First-principles data

Compound, Space group, System, Functional, Seebeck coefficient at 600 K (doping 1e+18 per cm³) [μV/K], Seebeck coefficient at 600 K (doping 1e+19 per cm³) [μV/K], Seebeck coefficient at 600 K (doping 1e+20 per cm³) [μV/K], Seebeck coefficient at 600 K (doping 1e+21 per cm³) [μV/K]
ErBi2O4Cl, P4/mmm, holes, HSE06, 664, 466, 274, 123